When cubic magnesium aluminium oxide (space group Fd-3m) (spinel, (111)[11-2] shear, all other stress components relaxed) is calculated with RPBE (remark: not checked against measurements; in r2SCAN an instability sets in before the peak), the engineering shear strain γm corresponding to the stress maximum is 49 %.
We ran RPBE on hexagonal cadmium monosulfide (space group P63mc) (wurtzite phase, under pure shear stress on the (0001) plane in the [1-100] direction) (remark: not checked against measurements) and found that its engineering shear strain γm corresponding to the stress maximum is 31.5 %.
When cubic scandium trialuminide (space group Pm-3m) (L12, (001)[110] shear, remaining stress components relaxed to zero) is calculated with RPBE (remark: not checked against measurements; in r2SCAN an instability sets in before the peak), the engineering shear strain γm corresponding to the stress maximum is 28 %.
We ran r²SCAN on cubic elemental iron (space group Im-3m) (sheared along [001] on (110), cell otherwise free to relax) (remark: not checked against measurements; functionals differ widely for this metal; in PBEsol an instability sets in before the peak) and found that its engineering shear strain γm corresponding to the stress maximum is 22.7 %.